With DFT-r2SCAN, we obtain for Mg at an Ti site in a-Ti42Si8N50 (average over sites) (remark: not checked against measurements; a learned potential made the glass; some hops don't start from their lowest state; some hops differ from the host atom's; only 2 sites gave a value; sites were chosen for an easy hop of the host's atom) a binding energy to a neighbouring Ti vacancy (positive if they attract) of 0.05 eV.

With DFT-r2SCAN, we obtain for Rh at an Ti site in a-TiB2 (average over sites) (remark: not checked against measurements; a learned potential made the glass; some hops differ from the host atom's; sites were chosen for an easy hop of the host's atom) a binding energy to a neighbouring Ti vacancy (positive if they attract) of -0.01 eV and an activation energy of the vacancy hop relative to Ti's own (barrier difference less binding) of -0.41 eV.

With PBEsol on r2SCAN geometries, we obtain for Zn on Ti's site in amorphous Ti42C17N41 (mean over sites) (remark: not checked against measurements; a learned potential made the glass; some hops differ from the host atom's; sites were chosen for an easy hop of the host's atom) a binding energy to a neighbouring Ti vacancy (positive if they attract) of 0.32 eV.

Calculations on Rh at an Ti site in a-Ti42Si8N50 (average over sites) with DFT-r2SCAN (remark: not checked against measurements; a learned potential made the glass; some hops don't start from their lowest state; some hops differ from the host atom's; sites were chosen for an easy hop of the host's atom) yield a binding energy to a neighbouring Ti vacancy (positive if they attract) of -0.15 eV.

Calculations on Ru at an Ti site in a-Ti38B25N37 (average over sites) with PBEsol on r2SCAN geometries (remark: not checked against measurements; a learned potential made the glass; some hops differ from the host atom's; sites were chosen for an easy hop of the host's atom) yield a binding energy to a neighbouring Ti vacancy (positive if they attract) of -0.13 eV.

Calculations on B at an Ti site in a-TiN (average over sites) with RPBE on r2SCAN geometries (remark: not checked against measurements; a learned potential made the glass; some hops differ from the host atom's; sites were chosen for an easy hop of the host's atom) yield a binding energy to a neighbouring Ti vacancy (positive if they attract) of 0.53 eV and an activation energy of the vacancy hop relative to Ti's own (barrier difference less binding) of -0.25 eV.

Calculations on Ru at an Ti site in a-TiN (average over sites) with DFT-r2SCAN (remark: not checked against measurements; a learned potential made the glass; only 2 sites gave a value; sites were chosen for an easy hop of the host's atom) yield a binding energy to a neighbouring Ti vacancy (positive if they attract) of -0.06 eV.

Calculations on Ge at an Ti site in a-Ti42C17N41 (average over sites) with DFT-r2SCAN (remark: not checked against measurements; a learned potential made the glass; some hops differ from the host atom's; sites were chosen for an easy hop of the host's atom) yield a binding energy to a neighbouring Ti vacancy (positive if they attract) of 0.71 eV.

With RPBE on r2SCAN geometries, we obtain for Si at an Ti site in a-Ti47N33O20 (average over sites) (remark: not checked against measurements; a learned potential made the glass; some hops differ from the host atom's; sites were chosen for an easy hop of the host's atom) a binding energy to a neighbouring Ti vacancy (positive if they attract) of 0.63 eV and an activation energy of the vacancy hop relative to Ti's own (barrier difference less binding) of -0.78 eV.

Calculations on Al at an Ti site in a-Ru50Ti50 (average over sites) with RPBE on r2SCAN geometries (remark: not checked against measurements; a learned potential made the glass; only 1 site gave a value; sites were chosen for an easy hop of the host's atom) yield a binding energy to a neighbouring Ti vacancy (positive if they attract) of 0.08 eV and a barrier to hop into a neighbouring Ti vacancy of 1.06 eV.

Calculations on W on Ti's site in amorphous TiN (mean over sites) with DFT-r2SCAN (remark: not checked against measurements; a learned potential made the glass; sites were chosen for an easy hop of the host's atom) yield a binding energy to a neighbouring Ti vacancy (positive if they attract) of -0.04 eV.

Calculations on Al at an Ti site in a-TiB2 (average over sites) with DFT-r2SCAN (remark: not checked against measurements; a learned potential made the glass; sites were chosen for an easy hop of the host's atom) yield a binding energy to a neighbouring Ti vacancy (positive if they attract) of 0.11 eV.